Ta3Nb2Te4 [Cm] by DFT (r2SCAN) (remark: doubtful: it relaxed to a cell whose proportions differ from the given one's by over 8%) -> longitudinal acoustic velocity (polycrystalline average) 3.255 km/s, vt (polycrystal) 1.823 km/s, θD from the mean sound velocity 210.2 K
orthorhombic YMn2PN [Cmcm] by DFT (PBEsol) (remark: doubtful: it relaxed to a cell whose proportions differ from the given one's by over 8%) -> longitudinal acoustic velocity (polycrystalline average) 7.168 km/s, vt (polycrystal) 3.812 km/s, θD from the mean sound velocity 550.0 K
monoclinic In8AlGaP4Sb6 [C2] by MACE-MPA-0 (machine-learned potential) -> longitudinal acoustic velocity (polycrystalline average) 3.965 km/s, vt (polycrystal) 2.054 km/s, θD from the mean sound velocity 218.8 K
orthorhombic Co4Ni3 [Immm] by DFT (PBEsol) -> longitudinal acoustic velocity (polycrystalline average) 6.491 km/s, vt (polycrystal) 3.557 km/s, θD from the mean sound velocity 541.0 K
Ag6Ni2RhAu3 [Cmmm] by DFT (PBEsol) -> longitudinal acoustic velocity (polycrystalline average) 3.993 km/s, vt (polycrystal) 1.767 km/s, θD from the mean sound velocity 238.4 K
zinc blende AlP [F-43m] by optB88-vdW -> longitudinal acoustic velocity (polycrystalline average) 7.917 km/s, vt (polycrystal) 4.540 km/s, θD from the mean sound velocity 542.3 K [experiment: Debye temperature 687 K (300 K)]
HfTi3Ni2Si4 [Amm2] by DFT (PBEsol) -> longitudinal acoustic velocity (polycrystalline average) 6.929 km/s, vt (polycrystal) 4.042 km/s, θD from the mean sound velocity 553.7 K
MgFe3C [Pm-3m] by SevenNet-0 (machine-learned potential) -> longitudinal acoustic velocity (polycrystalline average) 6.595 km/s, vt (polycrystal) 3.375 km/s, θD from the mean sound velocity 505.0 K
monoclinic Sr5N2SeS [Cm] by DFT (PBEsol) -> longitudinal acoustic velocity (polycrystalline average) 4.393 km/s, vt (polycrystal) 2.383 km/s, θD from the mean sound velocity 270.1 K
tetragonal TaMnPt2 [I4/mmm] by DFT (PBEsol) -> longitudinal acoustic velocity (polycrystalline average) 4.854 km/s, vt (polycrystal) 2.659 km/s, θD from the mean sound velocity 360.2 K
orthorhombic Mg2Cd2SeTe3 [Amm2] by DFT (PBEsol) -> longitudinal acoustic velocity (polycrystalline average) 3.502 km/s, vt (polycrystal) 1.667 km/s, θD from the mean sound velocity 175.8 K
SrCa2Zn5Ga4 [C2] by DFT (r2SCAN) -> longitudinal acoustic velocity (polycrystalline average) 4.436 km/s, vt (polycrystal) 2.579 km/s, θD from the mean sound velocity 317.7 K
monoclinic ordered In0.6Al0.4P [Cm] by DFT (PBEsol) -> longitudinal acoustic velocity (polycrystalline average) 5.594 km/s, vt (polycrystal) 3.060 km/s, θD from the mean sound velocity 356.1 K
orthorhombic CrPt5 [Cmmm] by DFT (PBEsol) -> longitudinal acoustic velocity (polycrystalline average) 4.526 km/s, vt (polycrystal) 2.253 km/s, θD from the mean sound velocity 308.0 K
V2CrPd [Ama2] by DFT (r2SCAN) (remark: doubtful) -> longitudinal acoustic velocity (polycrystalline average) 5.986 km/s, vt (polycrystal) 3.392 km/s, θD from the mean sound velocity 467.7 K
monoclinic Fe3Co3NiPt [C2/m] by hybrid DFT (HSE06) (remark: doubtful: it relaxed to a cell whose proportions differ from the given one's by over 8%) -> longitudinal acoustic velocity (polycrystalline average) 4.839 km/s, vt (polycrystal) 2.378 km/s, θD from the mean sound velocity 341.1 K
triclinic CuCoCl3I [P1] by DFT (PBEsol) -> longitudinal acoustic velocity (polycrystalline average) 1.969 km/s, vt (polycrystal) 1.206 km/s, θD from the mean sound velocity 132.0 K
monoclinic Sc6BiSb2Se3 [C2/m] by DFT (PBEsol) -> longitudinal acoustic velocity (polycrystalline average) 4.813 km/s, vt (polycrystal) 2.747 km/s, θD from the mean sound velocity 323.5 K
half-Heusler TiNiGe [F-43m] by MACE-MPA-0+D3(BJ) (machine-learned potential) -> longitudinal acoustic velocity (polycrystalline average) 5.981 km/s, vt (polycrystal) 3.221 km/s, θD from the mean sound velocity 438.0 K
V2Zn3HgGa2 [Fmmm] by DFT (PBEsol) -> longitudinal acoustic velocity (polycrystalline average) 4.994 km/s, vt (polycrystal) 2.804 km/s, θD from the mean sound velocity 381.1 K
cubic LiMoOsAl [F-43m] by MACE-MPA-0 (machine-learned potential) -> longitudinal acoustic velocity (polycrystalline average) 6.006 km/s, vt (polycrystal) 3.164 km/s, θD from the mean sound velocity 438.8 K
hexagonal CoNiCu2 [P-6m2] by DFT (PBEsol) -> longitudinal acoustic velocity (polycrystalline average) 5.651 km/s, vt (polycrystal) 2.860 km/s, θD from the mean sound velocity 431.2 K
rhombohedral BeZn3TeS3 [R3m] by DFT (PBEsol) -> longitudinal acoustic velocity (polycrystalline average) 5.145 km/s, vt (polycrystal) 2.792 km/s, θD from the mean sound velocity 342.5 K
cubic antiperovskite Sr3SnO by SevenNet-l3i5 (machine-learned potential) -> longitudinal acoustic velocity (polycrystalline average) 3.605 km/s, vt (polycrystal) 2.023 km/s, θD from the mean sound velocity 221.2 K
zinc blende BeSe by DFT (PBEsol) -> longitudinal acoustic velocity (polycrystalline average) 5.916 km/s, vt (polycrystal) 3.527 km/s, θD from the mean sound velocity 452.7 K
rhombohedral NaLi2Rh3S6 [R-3] by HSE12s -> longitudinal acoustic velocity (polycrystalline average) 5.407 km/s, vt (polycrystal) 3.010 km/s, θD from the mean sound velocity 393.4 K
cubic ordered SrTe0.25S0.75 [Pm-3m] by PBEsol+D3(BJ) -> longitudinal acoustic velocity (polycrystalline average) 4.719 km/s, vt (polycrystal) 2.759 km/s, θD from the mean sound velocity 299.5 K
Nb5VCoRh [Pmm2] by DFT (PBEsol) -> longitudinal acoustic velocity (polycrystalline average) 6.116 km/s, vt (polycrystal) 3.187 km/s, θD from the mean sound velocity 424.1 K
Be2HgZnSeTe3 [Pmm2] by DFT (r2SCAN) -> longitudinal acoustic velocity (polycrystalline average) 3.906 km/s, vt (polycrystal) 2.154 km/s, θD from the mean sound velocity 242.8 K
LaYMn2Al6 [Fm-3m] by DFT (PBEsol) -> longitudinal acoustic velocity (polycrystalline average) 6.084 km/s, vt (polycrystal) 3.463 km/s, θD from the mean sound velocity 431.3 K
cubic CaGeO3 perovskite [Pm-3m] by DFT-LDA -> longitudinal acoustic velocity (polycrystalline average) 8.592 km/s, vt (polycrystal) 5.055 km/s, θD from the mean sound velocity 770.3 K [experiment: CaGeO3 (cubic): transverse speed of sound 4.59 km/s (polycrystal, sample density 4.87 g/cm3); CaGeO3 (perovskite, Pnma): longitudinal speed of sound 8.15 km/s (isotropic aggregate value)]
orthorhombic Li2Sr2AsP [Pmc2_1] by DFT (PBEsol) -> longitudinal acoustic velocity (polycrystalline average) 4.764 km/s, vt (polycrystal) 2.881 km/s, θD from the mean sound velocity 339.3 K